DFT results

bare W(110) versus amorphous Si3N4 with 4.3 NH2 and 4.3 NH per nm², initial uptake of Mo(CO)6 after the inhibitor butyltrihydroxysilane (100 Pa; a full layer wherever it stays), p_precursor = 10 Pa by transition-state theory on optB88-vdW//r2SCAN+rVV10 (no better than guessing on published processes) (remark: r2SCAN+rVV10 missed its lab check on sticking probabilities; first steps on ideal surfaces, not a film's selectivity; one patch of a glass that a learned potential made; the slab has a lower form; this approach missed its lab check on selectivity; uptake on Si3N4 is rough; uptake on W(110) may be too low) => decadic logarithm of the uptake rate ratio r(W(110))/r(Si3N4) at 150 °C -36.1, decadic logarithm of the uptake rate ratio r(W(110))/r(Si3N4) at 250 °C -29.6, decadic logarithm of the uptake rate ratio r(W(110))/r(Si3N4) at 350 °C -25.2